DFT results

Task: estimate the PET-OMat-S+D3(BJ) (machine-learned potential) result for the (11-20) surface of BaCaAs2 [P-6m2] (11.8 Å film).
Answer: E_surf 0.86 J m⁻²

Task: estimate the DFT (r2SCAN) result for the (110) face of monoclinic W₄Nb [C2/m, no. 12] (8.5 Å slab).
Answer: E_surf 3.69 J m⁻²

Task: estimate the DFT (r2SCAN) result for the (110) surface of In2SbBi [I-42d] (4.7 Å film).
Answer: E_surf 0.32 J m⁻²

Task: estimate the DFT (r2SCAN) result for the (10-10) face of trigonal AgMgCl₃ [P-31m, no. 162] (11.4 Å slab).
Answer: E_surf 0.24 J m⁻²

Q: What does DFT (r2SCAN) give for the (10-11) face of rhombohedral Ni₃Ir₂ [R-3m, no. 166] (4.5 Å slab)?
A: The E_surf is 2.67 J m⁻².

Task: estimate the r2SCAN+SOC result for the (110) face of cubic IrNbTaTi [F-43m, no. 216] (11.2 Å slab) (remark: doubtful: it includes the strain energy of another functional's geometry).
Answer: E_surf 2.54 J m⁻²

Q: What does mBEEF give for the (100) surface of TaGeSb [P4/nmm] (11.1 Å film) (remark: doubtful: it includes the strain energy of another functional's geometry)?
A: The E_surf is 1.54 J m⁻².

Task: estimate the hybrid DFT (HSE06) result for the (110) face of tetragonal Ga₃Co₄Ge [P4/mmm, no. 123] (8.0 Å slab) (remark: doubtful: it includes the strain energy of another functional's geometry).
Answer: E_surf 0.98 J m⁻²

Task: estimate the DFT (r2SCAN) result for the (110) face of tetragonal Ga₂AuPtLa [P4/nmm, no. 129] (8.7 Å slab).
Answer: E_surf 1.18 J m⁻²

Task: estimate the HSEsol result for the (010) surface of FrAsH [C2/m] (5.7 Å film) (remark: doubtful: it includes the strain energy of another functional's geometry).
Answer: E_surf 0.24 J m⁻²

Q: What does DFT (PBEsol) give for the (11-20) face of rhombohedral LaCa₄ [R-3m, no. 166] (3.8 Å slab)?
A: The E_surf is 0.69 J m⁻².

Task: estimate the HSEsol result for the (100) face of orthorhombic Cr₃WV₂ [Cmmm, no. 65] (6.2 Å slab) (remark: doubtful: it includes the strain energy of another functional's geometry).
Answer: E_surf 3.87 J m⁻²

Task: estimate the MACE-MPA-0 (machine-learned potential) result for the (100) face of orthorhombic CoMoNbTi [Imm2, no. 44] (8.0 Å slab).
Answer: E_surf 2.37 J m⁻²

Q: What does DFT (r2SCAN) give for the (110) face of tetragonal NbTi₂CN₂ [I4mm, no. 107] (4.3 Å slab)?
A: The E_surf is 1.57 J m⁻².

Task: estimate the DFT (PBEsol) result for the (110) surface of PdNi2Zn3 [P4/mmm] (7.8 Å film).
Answer: E_surf 1.82 J m⁻²

Q: What does BEEF-vdW give for the (100) surface of Sc5GeTe4 [I4/m] (18.2 Å film) (remark: doubtful: it includes the strain energy of another functional's geometry)?
A: The E_surf is 0.75 J m⁻².

Task: estimate the DFT (PBEsol) result for the (11-20) surface of MgScPd4Sn2 [R-3m] (6.8 Å film).
Answer: E_surf 1.16 J m⁻²

Q: What does DFT (PBEsol) give for the (10-10) surface of Cu3Sn [P63/mmc] (4.8 Å film)?
A: The E_surf is 0.95 J m⁻².

Q: What does r2SCAN+D3(BJ)-ATM give for the (010) face of monoclinic In₃Se₂S₂ [C2/m, no. 12] (9.6 Å slab)?
A: The E_surf is 0.52 J m⁻².

Task: estimate the PET-MAD-S 1.6 (machine-learned potential) result for the (11-20) face of rhombohedral GaZn₂Ag [R3m, no. 160] (8.7 Å slab).
Answer: E_surf 0.77 J m⁻²

Q: What does DFT (r2SCAN) give for the (10-10) face of hexagonal Bi₂InPd₆ [P-62m, no. 189] (6.5 Å slab)?
A: The E_surf is 0.96 J m⁻².

Task: estimate the hybrid DFT (HSE06) result for the (110) face of tetragonal Pd₅Fe₃ [P4/mmm, no. 123] (9.6 Å slab) (remark: doubtful: it includes the strain energy of another functional's geometry).
Answer: E_surf 1.46 J m⁻²

Task: estimate the PET-OMat-S (machine-learned potential) result for the (101) face of tetragonal Al₃Fe₂Mn [P4/mmm, no. 123] (8.1 Å slab).
Answer: E_surf 2.14 J m⁻²

Q: What does DFT (r2SCAN) give for the (100) surface of Ba3Al2Ge2 [Immm] (4.3 Å film)?
A: The E_surf is 0.67 J m⁻².

Q: What does SevenNet-0 (machine-learned potential) give for the (100) face of tetragonal CuNa₂CsS₂ [I4/mmm, no. 139] (9.9 Å slab)?
A: The E_surf is 0.25 J m⁻².

Task: estimate the GAM result for the (110) face of MnP-type PtSi (9.1 Å slab) (remark: doubtful: it includes the strain energy of another functional's geometry).
Answer: E_surf 1.29 J m⁻²

Task: estimate the DFT (r2SCAN) result for the (11-20) face of rhombohedral InZnAuBa [R3m, no. 160] (9.1 Å slab).
Answer: E_surf 0.62 J m⁻²

Task: estimate the DFT (PBEsol) result for the (100) surface of Zr2PdSi2 [Immm] (7.6 Å film).
Answer: E_surf 2.34 J m⁻²

Task: estimate the r2SCAN+rVV10 result for the (10-10) face of hexagonal Sc₂As [P-62m, no. 189] (6.3 Å slab) (remark: doubtful: it includes the strain energy of another functional's geometry).
Answer: E_surf 1.31 J m⁻²

Q: What does rev-vdW-DF2 give for the (010) surface of Mg2PdAu6 [C2/m] (7.9 Å film) (remark: doubtful: it includes the strain energy of another functional's geometry)?
A: The E_surf is 1.38 J m⁻².

Q: What does MS-B86bl give for the (0001) face of trigonal CoRu₂ [P-3m1, no. 164] (12.6 Å slab) (remark: doubtful: it includes the strain energy of another functional's geometry)?
A: The E_surf is 2.67 J m⁻².

Q: What does DFT (r2SCAN) give for the (100) face of tetragonal PdPt₂Ti₂ [P4/mbm, no. 127] (14.6 Å slab)?
A: The E_surf is 2.02 J m⁻².